Simulation summary

revTPSS predicts that a niobium atom occupying a titanium lattice site (site 2 of 2) in tetragonal Al3Ti (I4/mmm) (25% Nb) has a density of states within about 0.4 eV of the Fermi level of 0.321 states/eV per atom. DFT-HSE06 gives a neutral ruthenium-site vacancy (8-fold site) in triclinic Al3Cu2Ir2Ru3 (P-1) (30-atom cell) a density of states within about 0.4 eV of the Fermi level of 0.591 states/eV per atom. DFT-HSE06 gives a copper atom occupying a platinum lattice site in cubic AlPt2 (Fm-3m) (1 in 16) a density of states within about 0.4 eV of the Fermi level of 0.203 states/eV per atom. DFT-PBEsol gives a bromine atom occupying a sulfur lattice site in orthorhombic Pd3S (Cmcm) (1 in 8) a density of states within about 0.4 eV of the Fermi level of 0.541 states/eV per atom. DFT-HSE06 gives a germanium atom occupying a carbon lattice site in tetragonal MnLa2MgC (P4/mmm) (1 in 6) a density of states within about 0.4 eV of the Fermi level of 0.566 states/eV per atom, a spin polarisation near the Fermi level of 9.28 %, a net spin moment of the cell of 15.52 μB and a largest spin moment on one atom of 3.563 μB. DFT (LDA) predicts that Au substituting for Pt (next to 12 Pt) in Pt7Pd (Fm-3m) (1 in 28) has a density of states within about 0.4 eV of the Fermi level of 1.546 states/eV per atom. DFT-HSE06 gives Zn substituting for Al in MnAl12 (Im-3) (1 in 24) a density of states within about 0.4 eV of the Fermi level of 0.243 states/eV per atom. r2SCAN+SOC gives an iridium atom occupying a ruthenium lattice site in tetragonal AlRu2Si (P4/mmm) (1 in 16) a density of states within about 0.4 eV of the Fermi level of 0.347 states/eV per atom. DFT-HSE06 predicts that orthorhombic InAu5Cu3 (Imm2) has a density of states within about 0.4 eV of the Fermi level of 0.256 states/eV per atom and an energy of mixing from Cu8In and Au8In in the I4/mmm structure of -42.60 meV/atom. r2SCAN+rVV10+SOC gives rhombohedral AuPd3Sb8 (R-3) a density of states within about 0.4 eV of the Fermi level of 0.329 states/eV per atom. DFT-HSE06 predicts that a cobalt atom occupying a germanium lattice site in monoclinic Cu2GeSe3 (Cm) (1 in 5) has a density of states within about 0.4 eV of the Fermi level of 0.206 states/eV per atom, a spin polarisation near the Fermi level of 27.28 %, a net spin moment of the cell of 1.944 μB and a largest spin moment on one atom of 2.295 μB. DFT-r2SCAN gives SrCu (Pnma) a density of states within about 0.4 eV of the Fermi level of 0.539 states/eV per atom. DFT-HSE06 gives tetragonal ordered Mg0.5Zn0.5La2 (P4/mmm) a density of states within about 0.4 eV of the Fermi level of 0.979 states/eV per atom. OFR2 predicts that a bromine atom occupying a tellurium lattice site (4-fold site) in orthorhombic Sc3Te4 (Pbam) (1 in 16) has a density of states within about 0.4 eV of the Fermi level of 0.477 states/eV per atom. DFT-PBEsol predicts that a nickel atom occupying a zinc lattice site (site 1 of 4) in trigonal Zn8NbTi3 (P3m1) (1 in 24) has a density of states within about 0.4 eV of the Fermi level of 0.837 states/eV per atom, a spin polarisation near the Fermi level of -5.81 %, a net spin moment of the cell of 9.219 μB and a largest spin moment on one atom of 0.947 μB. WC predicts that a gallium atom occupying a boron lattice site in tetragonal Rh5CrMg2B2 (P4/mbm) (1 in 8) (remark: not the ground state) has a density of states within about 0.4 eV of the Fermi level of 0.553 states/eV per atom, a spin polarisation near the Fermi level of 45.07 %, a net spin moment of the cell of 8.488 μB and a largest spin moment on one atom of 2.329 μB. DFT-HSE06 gives orthorhombic Cr2CaB6 (Immm) a density of states within about 0.4 eV of the Fermi level of 0.316 states/eV per atom. mTASK predicts that Sc3Cu2Al (P4/mmm) has a density of states within about 0.4 eV of the Fermi level of 0.499 states/eV per atom. DFT-r2SCAN predicts that Co substituting for Cu in MoCuAl4 (P4/mmm) (1 in 4) has a density of states within about 0.4 eV of the Fermi level of 0.520 states/eV per atom. SG4 predicts that a platinum atom occupying a gold lattice site in delta-SnAu (1 in 16) has a density of states within about 0.4 eV of the Fermi level of 0.345 states/eV per atom. r2SCAN+SOC gives Sn substituting for Al in YAu2Al3 (P6/mmm) (1 in 18) a density of states within about 0.4 eV of the Fermi level of 0.280 states/eV per atom. DFT-PBEsol predicts that a neutral hafnium-site vacancy in tetragonal Ta3HfC4 (I4/mmm) (32-atom cell) has a density of states within about 0.4 eV of the Fermi level of 0.254 states/eV per atom. BEEF-vdW predicts that a mercury atom occupying a gallium lattice site in tetragonal Ga2ZnSc3 (P4/mmm) (1 in 8) has a density of states within about 0.4 eV of the Fermi level of 0.669 states/eV per atom. HSE12 predicts that orthorhombic Pt3RhLa2Si4 (C222) has a density of states within about 0.4 eV of the Fermi level of 0.366 states/eV per atom. DFT-r2SCAN predicts that an antimony atom occupying a germanium lattice site in cubic Fe13Ge3 (Pm-3m) (1 in 6) has a density of states within about 0.4 eV of the Fermi level of 0.645 states/eV per atom, a spin polarisation near the Fermi level of -43.97 %, a net spin moment of the cell of 66.72 μB and a largest spin moment on one atom of 2.894 μB. r2SCAN+D3(BJ) predicts that As substituting for S (next to 3 W) in W3VS6Se2 (Imm2) (1 in 12) has a density of states within about 0.4 eV of the Fermi level of 0.442 states/eV per atom. DFT-r2SCAN gives tetragonal Ti3CN2 (P4/nmm) a density of states within about 0.4 eV of the Fermi level of 0.330 states/eV per atom. DFT-PBEsol predicts that a neutral aluminum-site vacancy (site 3 of 3) in orthorhombic Al5Rh6Ti (Cmmm) (36-atom cell) has a density of states within about 0.4 eV of the Fermi level of 0.320 states/eV per atom. DFT-PBEsol gives a cesium atom occupying a barium lattice site (14-fold site) in rhombohedral Ag2Ba3 (R-3) (1 in 18) a density of states within about 0.4 eV of the Fermi level of 0.961 states/eV per atom. HISS predicts that a neutral beryllium-site vacancy (site 1 of 2) in hexagonal RuBe2 (P63/mmc) (36-atom cell) has a density of states within about 0.4 eV of the Fermi level of 0.446 states/eV per atom. DFT-r2SCAN gives tetragonal Zn2CoMn (P4mm) a density of states within about 0.4 eV of the Fermi level of 0.506 states/eV per atom, a spin polarisation near the Fermi level of -22.76 % and a largest spin moment on one atom of 3.824 μB. vdW-DF2 predicts that an iodine atom occupying a sulfur lattice site in 1T-TaS2 (12.5% I) has a density of states within about 0.4 eV of the Fermi level of 0.558 states/eV per atom.